r2SCAN meta-GGA run on tetragonal La5Mg4Ag (P4/mmm, no. 123) finished: La 5d orbital occupancy per atom = 2.7, centre of gravity of the occupied La 5d states with respect to the Fermi energy = -1.17 eV, La 4f orbital occupancy per atom = 0.1, centre of gravity of the occupied La 4f states with respect to the Fermi energy = -0.73 eV, Ag 4d orbital occupancy per atom = 9.7, centre of gravity of the occupied Ag 4d states with respect to the Fermi energy = -5.00 eV
r2SCAN meta-GGA run on Mg3Mo2Al18 (Fd-3m) finished: shortest Mo–Al bond length = 2.59 Å, Al–Al nearest-neighbor distance = 2.70 Å, shortest Mg–Al bond length = 3.10 Å, Mg–Mg nearest-neighbor distance = 3.15 Å